Computed values

When the gas-phase oxidative addition RhCl3 + H2O → RhH(OH)Cl3 is calculated with PW6B95-D3(BJ)//ωB97X-D3(BJ) (remark: the same calculation in ωB97M-V missed its lab check on activation energies; a ground state's spin is unsure), the enthalpy of activation at 298 K (triplet pathway, from separated reactants) is 125.7 kJ/mol. When the gas-phase protolysis TaHCp2(OH)2 + H2O → TaCp2(OH)3 + H2 is calculated with ωB97M-V//ωB97X-D3(BJ) (remark: this method missed its lab check on activation energies), the enthalpy of activation at 298 K (singlet pathway, from separated reactants) is 72.5 kJ/mol. We ran ωB97M-V//ωB97X-D3(BJ) on SiI2(CH3)(N(CH3)2)(g) + HI(g) → SiI3N(CH3)2(g) + CH4(g) (remark: this method missed its lab check on activation energies) and found that its enthalpy of activation at 298 K (singlet pathway, from separated reactants) is 188.2 kJ/mol. We ran CCSD(T)//ωB97X-D3(BJ) on the gas-phase protonolysis SiH2(N(CH3)2)(NH2) + NH3 → SiH(N(CH3)2)(NH2)2 + H2 (remark: the same calculation in ωB97M-V missed its lab check on activation energies) and found that its enthalpy of activation at 298 K (singlet pathway, from separated reactants) is 137.9 kJ/mol. We ran r2SCAN-D4//ωB97X-D3(BJ) on the gas-phase oxidative addition Ir(hfac)(CO)2 + Si2H6 → Ir(SiH3)2(hfac)(CO)2 (hfac: hexafluoroacetylacetonate) (remark: the same calculation in ωB97M-V missed its lab check on activation energies) and found that its enthalpy of activation at 298 K (singlet pathway, from separated reactants) is 68.9 kJ/mol. We ran CCSD(T)//ωB97X-D3(BJ) on the gas-phase reaction Ti(OH)2I2 + H2O → Ti(OH)3I + HI (remark: the same calculation in ωB97M-V missed its lab check on activation energies; its basis overbinds saddles with such heavy atoms, so the barrier is probably too low) and found that its enthalpy of activation at 298 K (singlet pathway, from separated reactants) is 22.7 kJ/mol. When the gas-phase protolysis GaF3 + CH3C(O)OH → Ga(CH3C(O)O)F2 + HF is calculated with PW6B95-D3(BJ)//ωB97X-D3(BJ) (remark: the same calculation in ωB97M-V missed its lab check on activation energies; the saddle lies below the separated products), the enthalpy of activation at 298 K (singlet pathway, from separated reactants) is -68.0 kJ/mol. We ran CCSD(T)//ωB97X-D3(BJ) on the gas-phase reaction Si(CH3)3(OH) + H2O → Si(CH3)2(OH)2 + CH4 (remark: the same calculation in ωB97M-V missed its lab check on activation energies) and found that its enthalpy of activation at 298 K (singlet pathway, from separated reactants) is 183.4 kJ/mol.